DFT results

crystal & space group & method & bulk modulus [GPa] \\
\hline
CaLaZn2As2 & P-3m1 & DFT-PBEsol & 61 \\
Ga$_3$ScO$_6$ & #148 & DFT-PBEsol & 185 \\
Cr2Ta2C3 & C2/m & HISS & 284 \\
HfW$_2$N$_2$ & #71 & DFT-PBEsol & 326 \\